At the r2SCAN+rVV10 + harmonic transition-state theory on rescaled rev-vdW-DF2 geometries and vibrations level, F out-diffusion at Si-terminated PtSi(011) (axes b < a < c, 1.3 F atoms/nm², from its most stable site 2.37 to 4.73 Å deep to that up to 2.37 Å deep) (remark: not checked against measurements) shows a log10 of the rate constant in s⁻¹ (200 °C) of -0.8, a log10 of the rate constant in s⁻¹ (300 °C) of 1.6 and a log10 of the rate constant in s⁻¹ (400 °C) of 3.3.